With PBE0-D3(BJ)//ωB97X-D3(BJ), we obtain for the gas-phase electron-impact dissociative ionization HfCl₃(NH₂) + e⁻ → NH₂⁺ + HfCl₃ + 2e⁻ (remark: not checked against measurements) a thermochemical threshold at 0 K of 15.64 eV.